Calculated properties

| Formula | Symmetry | System | Method | Energy of formation [eV] |
|---|---|---|---|---|
| barium manganite | P6$_{3}$mc | neutral manganese antisite on the barium site (Mn$_{Ba}$), 30-atom simulation cell, with respect to the elemental phases | DFT (PBEsol) | 5.5 |